{"formula": "aqueous reaction S(O)2(OH)(OOH) + H16Si10 (SMILES [SiH2]1[SiH]2[SiH2][SiH]3[SiH2][SiH]1[SiH2][SiH]([SiH2]2)[SiH2]3) → H16OSi10 (SMILES O1[SiH2][SiH]2[SiH2][SiH]3[SiH2][SiH]1[SiH2][SiH]([SiH2]2)[SiH2]3) + H2SO4", "case": "pure water as a continuum only, non-dissociated solutes at 1 mol/L", "xc": "LC-ωPBE-D3(BJ)/SMD//B3LYP-D4", "remark": "checked against only a few measurements", "free-energy change ΔG from reactants to products at 25 °C [kJ/mol]": -477.9}
{"formula": "CH3CCH3 adsorbed on Al-terminated NiAl(100)", "xc": "rev-vdW-DF2", "minimum adsorbate–surface C–Al distance [Å]": 2.06, "C-H bond length of the adsorbed species [Å]": 1.11, "d(C–C) in the adsorbate [Å]": 1.53}
{"formula": "CpH(ads) → Cp(ads) + H(ads) on Rh(100)", "xc": "RPBE//rev-vdW-DF2", "transition-state energy relative to the adsorbed reactant [eV]": 0.25, "apparent activation barrier, referenced to the gas-phase reactant [eV]": -0.88}
{"formula": "hydroxylated m-HfO2(-111) termination (per nm²: 2.3 terminal OH, 2.3 μ-OH, 2.3 H2O)", "case": "Cl atom (bonded to Hf; accepting 2 H bonds from O) of intact adsorbed HfCl4, adsorbed at an areal density of 0.76/nm²", "xc": "r2SCAN ΔSCF on r2SCAN+rVV10 geometries", "remark": "its lab check passed, but had no case like this; a bond of the surface opens", "Cl 2p3/2 binding energy (referenced to the vacuum level of the adsorbate-free surface, calibrated to one measured line) [eV]": 203.60}
{"formula": "dissociation of adsorbed H2 into 2 adsorbed H on Al-terminated Al3Ta(110) precovered with Ta at 15.8 atoms/nm²", "case": "periodic surface cell of 1.4 square nanometres", "xc": "optB88-vdW//rev-vdW-DF2", "remark": "not checked against measurements; an adsorbed state may be short-lived; it may split as it lands", "ΔE of reaction with adsorbates at infinite separation [eV]": -1.82}
{"formula": "S_N at a two-Si-backed N dangling-bond site near the interface of Si3N4 with the polar faces of GaN", "case": "5.4 Å inside the a-Si3N4 layer, measured from interface 1 with the Ga-face (0001) of GaN", "xc": "HSE06 hybrid DFT", "remark": "one site in one model; this method missed its lab check", "isotropic part of the 33S hyperfine tensor at the atom with the largest spin, charge state +1 [MHz]": 33.0}
{"formula": "CuAu-I ordered InGaAs2", "sg": "P-4m2", "case": "S on As's site next to a vacancy of As, In and Ga in alternate (001) planes (the real alloy is mostly random), charge 0, C1 symmetry, local vibrational mode: the only one", "xc": "RPBE at r2SCAN's lattice", "remark": "may lie within the host's longitudinal optical band", "harmonic wavenumber for a supercell of 64 lattice sites with single-k-point sampling [1/cm]": 273}
{"formula": "interstitial H near the interface of Al2O3 on Ge(001)", "case": "0.3 Å into the Ge from interface 2, the lower (001) face of Ge against Al2O3, bonded to 1 O at charge +1, bonded to 1 O at charge -1, Fermi level at the VBM of Ge, against H2 molecules", "xc": "HISS", "remark": "one site in one model; its rebonding leaves an atom further out short of a bond; not checked against measurements", "ΔEf, charge state 0 [eV]": 1.72}
{"formula": "aluminum", "sg": "Fm-3m", "case": "Ge randomly substituted for Al, 5.8 defects per 100 lattice sites", "xc": "LDA on PBEsol geometries", "density of states at the Fermi level [states/(eV atom)]": 0.41}
{"formula": "β-gallium oxide", "sg": "C2/m", "case": "Re_Ga, on Ga bonded to 6 O at 2.00 Å on average, magnetization 0 μB per cell at charge +4 and 1 μB per cell at charge +3, not the lowest-energy form at charge +4", "xc": "HSE06 hybrid DFT", "ΔQ (+4/+3) [amu^½ Å]": 2.78, "largest atomic displacement between the +4 and +3 charge states [Å]": 0.22}
{"formula": "the reaction Ti(N(CH3)2)Cl2* → Ti(N(CH3)2)Cl* + Cl* on Si/Ti-terminated C54-TiSi2(131) (axes a < b < c)", "xc": "harmonic transition-state theory on r2SCAN+rVV10//rev-vdW-DF2", "remark": "the same calculation in rev-vdW-DF2 missed its lab check on barriers", "log10 kf(200 °C) in s⁻¹": 3.0, "log10 kf(300 °C) in s⁻¹": 4.7, "log10 kf(400 °C) in s⁻¹": 6.0, "log10 of the reverse rate coefficient in s⁻¹ per surface site at 300 °C, for unit coverages of the reacting species": 4.8}
{"formula": "Si0.5Ge0.5(100)(2×1) with two F per dimer (one on each atom)", "case": "etch step (*Ge)(*Si)(*SiF)GeF + HF(g) → (*Ge)(*SiF)GeF2 + *SiH (HF breaking the Ge-Si back bond), reactive Ge (initial bond lengths to F, Si, Si, Ge of 1.75, 2.40, 2.47, 2.44 Å), scission of the 2.40 Å bond, 1.22 nm² supercell", "xc": "rev-vdW-DF2//r2SCAN+rVV10", "remark": "not checked against measurements; one random arrangement of the alloy", "ΔE_ads prior to reaction (< 0 when bound) [eV]": -0.52, "energy change on forming the product from the separated reactants [eV]": 0.03}
{"formula": "wurtzite gallium nitride", "sg": "P63mc", "case": "Al_Ga-Be_i pair, charge +2, atom: N with 1 Be at 1.67 Å, 1 Al at 1.95 Å and 3 Ga at 2.05 to 2.12 Å, 1.7 Å from the defect", "xc": "r2SCAN ΔSCF", "remark": "such values missed their lab check", "N 1s core-level shift relative to the perfect crystal [eV]": 1.36, "initial-state N 1s binding-energy shift with respect to the pristine crystal [eV]": 1.30, "final-state term of the N 1s CLS (referenced to the defect-free bulk) [eV]": 0.06}
{"formula": "clean InP(110)", "case": "reaction Te (adatom) + P (top layer) → Te (top layer) + P (adatom) (incorporation of an adatom), 1.47 nm² cell", "xc": "HSE06-D3(BJ)//r2SCAN+rVV10", "remark": "not checked against measurements", "energy of incorporation, negative when favorable [eV]": 0.17}
{"formula": "amorphous In-Ga-Zn oxide (In:Ga:Zn = 1:1:2)", "case": "In atom (bonded to 6 O; 2.82 Å from the defect) at interstitial H (charge -1; as a hydroxyl; nearest metals Zn at 2.5 Å, Zn at 2.6 Å, Zn at 2.6 Å, Zn at 2.6 Å and In at 2.7 Å)", "xc": "r2SCAN meta-GGA", "remark": "such values missed their lab check, which had only other elements; a learned potential made the glass; it may ionize in a larger cell; metals trap two of the electrons, and in HSE06 such forms are almost never as stable as charge +1; includes a lasting rearrangement of the glass", "¹¹⁵In quadrupolar coupling constant C_Q [MHz]": -275, "EFG asymmetry parameter η": 0.64}
{"formula": "a Ge dangling bond (backed by three Ge) near the interface of GeO2 on Ge(110)", "case": "0.9 Å into the Ge from interface 1", "xc": "HISS", "remark": "one site in one model; the same calculation in HSE06 failed its lab check on Si and SiC", "Fermi energy relative to the Ge VBM at which charge states 0 and -1 are equally stable [eV]": 0.39}
{"formula": "Al_Sn in free-standing monolayer SnO", "xc": "dielectric-dependent range-separated hybrid r2SCAN", "remark": "such values missed their lab check", "(1+/0) charge transition level above the VBM [eV]": 3.48, "(1+/0) charge transition level below the CBM [eV]": 2.14, "charge-state transition energy E(+1/0) on the absolute vacuum scale [eV]": -3.58}
{"formula": "alpha-germanium", "case": "N_Ge-Sn_Ge pair, μ_tot(q = +1) = 0 μB, μ_tot(q = 0) = 1 μB", "xc": "HISS", "ΔQ (+1/0) [amu^½ Å]": 0.90, "largest atomic displacement between the +1 and 0 charge states [Å]": 0.02}
{"formula": "ordered Mg0.75Cd0.25Te", "sg": "P-43m", "case": "Mo_Mg, chemically ordered alloy", "xc": "r2SCAN+rVV10 with HSE06 band edges", "remark": "a further charge may be stable", "maximum stable charge state, q_max [e]": 2, "lowest thermodynamically stable charge state [e]": -1}
{"formula": "layered hexagonal AlN alloyed with Li and Si (8.33% and 16.7% of the cation sublattice, respectively), flat layers imposed", "case": "no applied stress, one SQS realization with cell contents Al36Si8Li4N48", "xc": "r2SCAN meta-GGA", "remark": "not checked against measurements", "unit-cell edge length a [Å]": 3.279, "lattice constant c [Å]": 4.093}
{"formula": "interstitial H in amorphous In-Sn-Zn oxide (In:Sn:Zn = 3:1:2)", "case": "145-atom sample no. 2, Fermi level at the conduction band minimum, against ½H2", "xc": "HSE06 hybrid DFT", "remark": "a learned potential made the glass; not checked against measurements", "site-minimum formation energy, charge +1 [eV]": -1.35, "ΔEf(q = -1) at the lowest-energy site, with q = -1 limited to the hydride [eV]": 0.98}
{"formula": "mono-H-terminated Si(110), one H per top-layer Si", "case": "etch step (*Si)(*SiH)SiI2 + I(g) → (*SiH)SiI3 + *Si• (I• breaking the Si-Si back bond; once the site has reacted with 1 HI), in-plane supercell area: 1.25 nm2", "xc": "RPBE//r2SCAN+rVV10", "remark": "not checked against measurements; without the halogen atom's spin-orbit coupling", "ΔE_ads before reaction (negative if bound) [eV]": -0.23, "energy of the product relative to the separated reactants [eV]": -2.11}
{"formula": "reaction Ru(dmpd)* → Ru* + dmpd* on Ru(10-15) precovered with 13.3 O per nm²", "case": "1.35 nm² cell, dmpd: 2,4-dimethylpentadienyl", "xc": "harmonic transition-state theory on rev-vdW-DF2", "remark": "this method missed its lab check on clean surfaces' barriers; the surface itself rearranges; the layer rearranges into a higher form than its reference, and a lower one may exist; the search may have missed a lower arrangement of the layer; only an estimate, as no saddle converged", "log10 kf(200 °C) in s⁻¹": -21.0, "log10 kf(300 °C) in s⁻¹": -15.0, "log10 kf(400 °C) in s⁻¹": -10.8}
{"formula": "AlCl3 on Al/Rh-terminated RhAl(110) with 11.9 preadsorbed F atoms/nm²", "case": "periodic surface cell of 1.01 square nanometres", "xc": "r2SCAN+rVV10//rev-vdW-DF2", "remark": "the same calculation in rev-vdW-DF2 missed its lab check on clean surfaces; the surface itself rearranges; the layer rearranges into a lower form than its reference; an adsorbed state may be short-lived; it may split as it lands; may include a further rebuilding of the surface", "energy of adsorption (negative = exothermic) [eV]": -2.02}